Computed values

Compound	Space group	Case	Functional	Remark	Result
SrCaSe₄	P4/nbm, no. 125	-	PET-OMAD-S (machine-learned potential)	-	modulus of rigidity (Hill average) 26.95 GPa; E_VRH 68.05 GPa; elastic modulus C11 77.07 GPa; elastic modulus C12 50.11 GPa; elastic modulus C13 25.99 GPa; elastic modulus C33 75.29 GPa
In₄B₂As₅Sb	P3m1, no. 156	-	PBEsol	-	wavenumber of the lowest-lying optical phonon at the Brillouin zone centre (negative if imaginary) 19.42 1/cm
V₃C	Cmcm, no. 63	-	PBEsol	-	ΔH_f -0.38 eV atom⁻¹
HfSnTe₄	P-3m1, no. 164	at 4 GPa	LDA	-	N(E) within ~0.4 eV of E_F 0.406 states/eV per atom
VAu7	I4/mmm	-	SevenNet-l3i5 (machine-learned potential)	-	wavenumber of the lowest-lying optical phonon at the Brillouin zone centre (negative if imaginary) 44.15 1/cm
Mg₂Ti₄CN	P-3m1, no. 164	-	PET-OMAD-S (machine-learned potential)	-	elastic modulus C44 39.15 GPa; Poisson's ratio ν_H in the Hill approximation 0.240; isotropic aggregate V_P 6.761 km s⁻¹; polycrystalline transverse sound velocity 3.952 km s⁻¹; θ_D from the mean sound velocity 533.8 K
PbMg₂Se₂Te	Immm, no. 71	-	LDA	-	m_e* 0.29 m_e
Mn3Si	Fm-3m	-	PBEsol	doubtful	net spin moment 0.27 μB per atom